{"formula": "Pb3HfMn2O9", "sg": "P-3m1", "xc": "rSCAN", "remark": "doubtful: it includes the strain energy of another functional's geometry", "E_form [eV per atom]": -2.12}
{"formula": "Co2CuAl4", "sg": "I4/mmm", "xc": "EAM (force field)", "elastic stiffness coefficient c44 [GPa]": 45.17, "Poisson's ratio (Voigt–Reuss–Hill average)": 0.344, "longitudinal sound velocity vl (polycrystalline) [km/s]": 5.284, "aggregate shear-wave velocity VS [km/s]": 2.578, "θD from the mean sound velocity [K]": 355.7}
{"formula": "UCuSb", "sg": "P63/mmc", "xc": "DFT-r2SCAN", "remark": "doubtful", "E_form [eV per atom]": -0.23}
{"formula": "Sr2MgH6", "sg": "P-3m1", "xc": "M06-SX", "calculated Eg^dir [eV]": 4.820, "mh* (harmonic average over directions) [m_0]": 0.743}
{"formula": "CaTiSe3", "sg": "Pm-3m", "xc": "DFT-HSE06", "DOS near EF (about ±0.2 eV) [states/eV per atom]": 0.172}
{"formula": "B1 scandium monoselenide", "case": "-4.5% biaxial strain in the (111) plane", "xc": "DFT-HSE06", "calculated band gap [eV]": 0.00}
{"formula": "Ba2LaTaO6", "sg": "C2/m", "case": "+1% uniaxial strain along [100]", "xc": "DFT-r2SCAN", "longest La bond length in the first coordination shell [Å]": 2.403, "mean transverse strain ε_trans [%]": -0.291}
{"formula": "TiPtSe4", "sg": "P2/m", "xc": "rev-vdW-DF2", "E_form [eV per atom]": -0.68}
{"formula": "Fe2Co7Pd3", "sg": "Cm", "xc": "DFT-r2SCAN", "remark": "doubtful: it relaxed to a cell whose proportions differ from the given one's by over 8%", "volume per atom [Å^3/atom]": 12.2}
{"formula": "HfSi5N8", "sg": "F-43m", "xc": "GFN1-xTB (tight binding)", "volume per atom [Å^3/atom]": 9.7}
{"formula": "C6H6GaIO2", "sg": "P-1", "xc": "rVV10", "E_form [eV per atom]": -0.36}
{"formula": "PuTl3", "sg": "Pm-3m", "xc": "DFT (LDA)", "volume per atom [Å^3/atom]": 24.7}